DFT results

monoclinic C₁₂H₁₀N₂S₂ (space group P2₁) by r²SCAN+rVV10 => mh* (∥ b) 3.2 m0, mh* along a 11 m0, effective mass of holes along c* 28 m0
cubic Ge6 Ho4 Ir7 (space group Im3̄m) by r2SCAN => imaginary part of the interband dielectric function at 0.5 eV 27, imaginary part of the interband dielectric function at 0.75 eV 17, imaginary part of the interband dielectric function at 1 eV 5.9, imaginary part of the interband dielectric function at 1.25 eV 8.5, imaginary part of the interband dielectric function at 1.5 eV 11, imaginary part of the interband dielectric function at 2 eV 16
tetragonal Fe1 Hf2 Ru1 (space group P4/mmm) by r2SCAN => imaginary part of the interband dielectric function at 0.5 eV 49, imaginary part of the interband dielectric function at 0.75 eV 35, imaginary part of the interband dielectric function at 1 eV 24, imaginary part of the interband dielectric function at 1.25 eV 25, imaginary part of the interband dielectric function at 1.5 eV 19, imaginary part of the interband dielectric function at 2 eV 19
trigonal Ag1 Cl8 Co2 K3 (space group P3̄m1) by r²SCAN+U+rVV10 => mean K Bader volume 23.3 Å3, mean Ag Bader volume 18.2 Å3, mean Co Bader volume 12.7 Å3, mean Cl Bader volume 33.6 Å3
tetragonal Cu1 Ge1 Mn2 S4 (space group I4̄2m) by r2SCAN => plasma frequency ωp 0.46 eV, root mean square (RMS) electron velocity on the Fermi surface 2.08 ×10⁵ m/s, electrical resistivity times electron MFP 559 ×10⁻¹⁶ Ω m², smallest intraband plasma frequency 0.43 eV, largest principal plasma frequency 0.47 eV, ρ0λ along the best axis 557 ×10⁻¹⁶ Ω m²
monoclinic Br6 Co1 Sn1 (space group C2/c) by r²SCAN+U+rVV10 shifted to the HSE06 gap => refractive index at 589 nm for light polarized along c 2.16, refractive index for 589 nm light polarised parallel to the b-axis 2.19, real part of the refractive index for E ∥ a at 589 nm 2.20
tetragonal La2 O7 Sc2 Sr1 (space group I4/mmm) by r2SCAN => volume per atom 14.2 Å³/atom
tetragonal Ni1 P1 Ru1 (space group P4/nmm) by r2SCAN => reflectivity (450 nm) 46 %, reflectivity (550 nm) 54 %, reflectivity (633 nm) 56 %, reflectivity (650 nm) 57 %